Simulation summary

compound	symmetry	functional	energy of formation [eV per atom]
Pb3S2Se	P6_3/mmc, hexagonal	PET-OMat-S (machine-learned potential)	-0.48